Computed values

SrZnGa2 in Pnma
functional: r2SCAN
distance between nearest gallium atoms: 2.45 Å
nearest-neighbour Zn–Ga distance: 2.57 Å
nearest-neighbour Sr–Ga distance: 3.25 Å

ZrIr5 in Cmmm
functional: r2SCAN
distance between nearest iridium atoms: 2.69 Å
nearest-neighbour Zr–Ir distance: 2.76 Å

LaPd6Cu6 in Immm
functional: r2SCAN
distance between nearest copper atoms: 2.49 Å
nearest-neighbour Pd–Cu distance: 2.58 Å
nearest-neighbour La–Pd distance: 2.97 Å

TiMnPtAl in F-43m
functional: r2SCAN
nearest-neighbour Mn–Al distance: 2.60 Å
nearest-neighbour Ti–Mn distance: 2.60 Å
nearest-neighbour Ti–Pt distance: 2.60 Å

RaAg2SnS4 in I222
functional: r²SCAN+rVV10
nearest-neighbour Sn–S distance: 2.40 Å
nearest-neighbour Ag–S distance: 2.46 Å
nearest-neighbour Ra–S distance: 3.33 Å

RbCePdTe3 in P21/m
functional: r²SCAN+rVV10
nearest-neighbour Pd–Te distance: 2.65 Å
nearest-neighbour Ce–Te distance: 3.05 Å
nearest-neighbour Rb–Te distance: 3.64 Å

LaAuGa5 in P4/mmm
functional: r2SCAN
nearest-neighbour Au–Ga distance: 2.67 Å
distance between nearest gallium atoms: 2.84 Å
nearest-neighbour La–Ga distance: 3.09 Å

C18H28Br2O2 in P-1
functional: r²SCAN+rVV10
nearest-neighbour C–H distance: 1.08 Å
nearest-neighbour C–O distance: 1.35 Å
distance between nearest carbon atoms: 1.39 Å
nearest-neighbour C–Br distance: 1.89 Å

CsNaLiSb in P21/m
functional: r²SCAN+rVV10
nearest-neighbour Li–Sb distance: 2.80 Å
nearest-neighbour Na–Li distance: 3.09 Å
nearest-neighbour Cs–Li distance: 3.58 Å

RaPd(IO3)4 in P1
functional: r2SCAN
nearest-neighbour I–O distance: 1.80 Å
nearest-neighbour Pd–O distance: 2.00 Å
nearest-neighbour Ra–O distance: 2.81 Å

ScIrPtAl in F-43m
functional: r2SCAN
nearest-neighbour Ir–Al distance: 2.72 Å
nearest-neighbour Sc–Ir distance: 2.72 Å
nearest-neighbour Sc–Pt distance: 2.72 Å

Nd(IO3)3 in P21/c
functional: r2SCAN
nearest-neighbour I–O distance: 1.81 Å
nearest-neighbour Nd–O distance: 2.41 Å

Ca2ScPt7P3 in I-4m2
functional: r2SCAN
nearest-neighbour Pt–P distance: 2.29 Å
distance between nearest platinum atoms: 2.83 Å
nearest-neighbour Sc–Pt distance: 2.83 Å
nearest-neighbour Ca–P distance: 3.02 Å

K3Y3ZrS8 in R-3m
functional: r²SCAN+rVV10
nearest-neighbour Zr–S distance: 2.60 Å
nearest-neighbour Y–S distance: 2.73 Å
nearest-neighbour K–S distance: 3.16 Å

Ca2HgF6 in Immm
functional: r2SCAN
nearest-neighbour Ca–F distance: 2.36 Å
nearest-neighbour Hg–F distance: 2.39 Å

ordered Cu7In0.5Ga0.5 in P4/mmm
functional: r2SCAN
distance between nearest copper atoms: 2.49 Å
nearest-neighbour Cu–Ga distance: 2.60 Å
nearest-neighbour Cu–In distance: 2.62 Å

C14H16N2S in P-1
functional: r²SCAN+rVV10
nearest-neighbour H–N distance: 1.01 Å
nearest-neighbour C–H distance: 1.08 Å
nearest-neighbour C–N distance: 1.31 Å
distance between nearest carbon atoms: 1.36 Å
nearest-neighbour C–S distance: 1.73 Å

LaCu3Ga2 in P63/mmc
functional: r2SCAN
nearest-neighbour Cu–Ga distance: 2.43 Å
distance between nearest copper atoms: 2.61 Å
nearest-neighbour La–Ga distance: 3.17 Å

SrTeSe2 in P1
functional: r²SCAN+rVV10
nearest-neighbour Te–Se distance: 2.58 Å
nearest-neighbour Sr–Se distance: 3.12 Å

Hg2MnCl6 in C2/m
functional: r²SCAN+U+rVV10
nearest-neighbour Mn–Cl distance: 2.55 Å
nearest-neighbour Hg–Cl distance: 2.64 Å

Rh3SnH in Pm-3m
functional: r2SCAN
nearest-neighbour Rh–H distance: 1.98 Å
nearest-neighbour Rh–Sn distance: 2.81 Å

Sb4Se3SI4 in Pm
functional: r²SCAN+rVV10
nearest-neighbour Sb–S distance: 2.49 Å
nearest-neighbour Sb–Se distance: 2.61 Å
nearest-neighbour Sb–I distance: 3.13 Å

NaSrYBr6 in P-31c
functional: r²SCAN+rVV10
nearest-neighbour Y–Br distance: 2.80 Å
nearest-neighbour Na–Br distance: 2.99 Å
nearest-neighbour Sr–Br distance: 3.03 Å

type-II clathrate germanium in Fd-3m
functional: r2SCAN
distance between nearest germanium atoms: 2.43 Å